## low-density amorphous InGaZnO4 (5.24 g/cm³), O atom (bonded to 1 In and 2 Ga; 3.18 Å from the defect) at an O vacancy (charge 0; the missing O was bonded to 2 Ga and 1 Zn; nearest metals Zn at 1.4 Å, Ga at 1.7 Å, Ga at 2.8 Å, Ga at 3.6 Å and In at 3.7 Å)
DFT (r2SCAN) results
remark: not checked against measurements; a learned potential made the glass; with the core hole its sign may differ
O 1s BE shift (initial state only) vs. mean O BE of the defect-free film: -0.07 eV
initial-state contribution to the O 1s binding energy shift, referenced to the same atom with no defect present: -0.10 eV

## bare InP(110) surface, C atom (bonded to 3 H and C) of intact adsorbed EtSH, adsorbed at a surface density of 0.68 × 10¹⁴ per cm²
r2SCAN on r2SCAN+rVV10 geometries results
atoms-in-molecules (AIM) charge on C in the ground state: 0.01 e
q_Bader(C) with the core hole (hole charge included): -1.12 e
Bader electron gain ΔN of the adsorbate in response to core ionization (overestimates the transferred charge): 0.16